Within r2SCAN+rVV10, the etch step (*Ge)(*GeH)2GeBr + H2O(g) → (*Ge)(*GeH)GeBr(OH) + *GeH2 (H2O breaking the Ge-Ge chain bond) on Ge(110), with one H on each top Ge atom (1.36 nm² cell) is found to have a Ge-O distance at the transition state (a bond that the reaction forms) of 1.93 Å, a Ge-H distance at the transition state (a bond that the reaction forms) of 1.77 Å, an oxygen–hydrogen separation in the transition state for the bond that breaks of 1.18 Å, a TS bond distance of the Ge–Ge bond cleaved in the reaction of 3.56 Å and a transition-state imaginary frequency ν‡ (lower limit) of 667 cm-1.